compound  symmetry  functional  volume per atom [A^3/atom]
Mg₆SSe₂Te₃  Pm, No. 6  LDA  28.5
Mg₂PdAuAl  C2/c, No. 15  PBEsol  17.9